[HSE] regular In atom (as a self-trapping site) near the interface of amorphous HfO2 on amorphous In3GaZn2O8, 6.2 Å into the amorphous In3GaZn2O8 from interface 2, at a site bonded to 4 O, Fermi level at the VBM of amorphous In3GaZn2O8 (remark: one site in one model; not checked against measurements): formation energy from the neutral site as built (charge 0) = 0.00 eV